Simulation summary

At the r2SCAN ΔSCF level, the nearest metal to an H on metal at an O vacancy holding one H (charge -1; with two electrons trapped on metals) in amorphous InGaZnO4 (remark: not checked against measurements; a learned potential made the glass; without the cell's charged background, about 0.2 eV higher per unit of positive charge; most sites may ionize in a larger cell; some sites include a lasting rearrangement of the glass; most sites are probably less stable than at charge +1) shows a core-level Ga 2p binding-energy shift (relative to its element's mean in the defect-free film, mean over 18 sites where that is Ga) of -0.16 eV, a core-level Ga 2p binding-energy shift (relative to its element's mean in the defect-free film, lowest of 18 sites where that is Ga) of -0.49 eV, a core-level Ga 2p binding-energy shift (relative to its element's mean in the defect-free film, highest of 18 sites where that is Ga) of 0.22 eV, a core-level Ga 2p binding-energy shift (relative to its element's mean in the defect-free film, mean over the 11 sites where it's bonded to 3 O and 1 H) of -0.08 eV, a core-level Ga 2p binding-energy shift (relative to its element's mean in the defect-free film, mean over the 6 sites where it's bonded to 4 O and 1 H) of -0.26 eV and a core-level In 3d binding-energy shift (relative to its element's mean in the defect-free film, mean over 13 sites where that is In) of -0.18 eV.